formula; symmetry; case; method; result
Ag3Cu; P4/mmm, No. 123; -; MGGAC; "electronic DOS in a window of about ±0.2 eV centered on the Fermi energy 0.259 states/eV per atom; mean Fermi speed 11.98 10⁵ m/s"
LaCuSi; P6_3/mmc, No. 194; -4.5% uniaxial strain along [11-20]; LDA; electronic DOS in a window of about ±0.2 eV centered on the Fermi energy 0.780 states/eV per atom
Al5Ga; Cmmm, No. 65; -; HSE06; electronic DOS in a window of about ±0.2 eV centered on the Fermi energy 0.366 states/eV per atom
SrMgZnSi2; I-4m2; -; r²SCAN; "electronic DOS in a window of about ±0.2 eV centered on the Fermi energy 0.190 states/eV per atom; orientationally averaged unscreened plasma frequency 2.599 eV; in-plane Drude plasma frequency 2.596 eV; Drude plasma frequency for light polarized along c 2.603 eV; mean ρ0 × λ over crystal directions 43.49 10⁻¹⁶ Ω m²; basal-plane ρλ 44.38 10⁻¹⁶ Ω m²"